Compound	Theory	Remark	Gibbs adsorption energy within the harmonic approximation at 200 °C and 10 Pa [eV]	Gibbs adsorption energy within the harmonic approximation at 300 °C and 10 Pa [eV]	Gibbs adsorption energy within the harmonic approximation at 400 °C and 10 Pa [eV]
AlI adsorbed on Mo(111)	rev-vdW-DF2	this method missed its lab check on binding energies	-2.59	-2.34	-2.10
MoOI2 on Si-terminated hexagonal MoSi2(10-11)	optB88-vdW//rev-vdW-DF2	the same calculation in rev-vdW-DF2 missed its lab check on binding energies	-3.14	-2.82	-2.52
CH2NH adsorbed on Ru(0001)	rev-vdW-DF2	this method missed its lab check on binding energies	-0.62	-0.35	-0.09
NH3 adsorbed on Si-terminated C54-TiSi2(111)	rev-vdW-DF2	this method missed its lab check on binding energies	0.50	0.72	0.95
HCN/RuAl(100) (Al-terminated)	rev-vdW-DF2	this method missed its lab check on binding energies	-0.26	0.01	0.27
Al(C2H5)F2/Al3Ta(110) (Al-terminated)	rev-vdW-DF2	this method missed its lab check on binding energies	-0.77	-0.49	-0.21
PH3 adsorbate on the Al/Co-terminated CoAl(110) facet	RPBE//rev-vdW-DF2	the same calculation in rev-vdW-DF2 missed its lab check on binding energies	0.01	0.24	0.46
Al(N(CH3)2)3 adsorbed on Al-terminated θ-CuAl2(001)	r2SCAN+rVV10//rev-vdW-DF2	the same calculation in rev-vdW-DF2 missed its lab check on binding energies	-1.40	-1.09	-0.79
CH3C(CH2)CH3 adsorbed at the Al-terminated γ-TiAl(110) surface	optB88-vdW//rev-vdW-DF2	the same calculation in rev-vdW-DF2 missed its lab check on binding energies	0.59	0.82	1.04
N2H4 on Rh(211)	optB88-vdW//rev-vdW-DF2	the same calculation in rev-vdW-DF2 missed its lab check on binding energies	-0.49	-0.23	0.01
Al(C2H5)2F adsorbed on Al/Ni-terminated NiAl(110)	r2SCAN+rVV10//rev-vdW-DF2	the same calculation in rev-vdW-DF2 missed its lab check on binding energies	-0.30	-0.02	0.26
SiH3F* on mixed Ru/Si-terminated RuSi(110) (CsCl structure)	optB88-vdW//rev-vdW-DF2	the same calculation in rev-vdW-DF2 missed its lab check on binding energies; some starts fell apart, so it may be short-lived	-0.28	-0.03	0.22